Calculated properties

## film of Al3Co on a-HfSiO4
r2SCAN with HSE06 band edges results
remark: a learned potential made the glass; doubtful
hole barrier height: 4.75 eV

## BaMn on amorphous Al2O3
r2SCAN with HSE06 band edges results
remark: a learned potential made the glass; doubtful
hole barrier height: 5.06 eV

## 4H-SiC channel with an a-PYO4 dielectric
r2SCAN with hybrid band edges results
remark: a learned potential made the glass
hole tunneling barrier: 2.39 eV

## GaN channel with an a-Si0.7Al0.3O1.85 dielectric
r2SCAN with hybrid band edges results
remark: a learned potential made the glass
hole tunneling barrier: 1.79 eV

## Bi on amorphous HfO2
r2SCAN with HSE06 band edges results
remark: a learned potential made the glass; doubtful
hole barrier height: 3.46 eV

## film of Ni3Hf on a-SiO2
r2SCAN with HSE06 band edges results
remark: a learned potential made the glass; doubtful
hole barrier height: 5.06 eV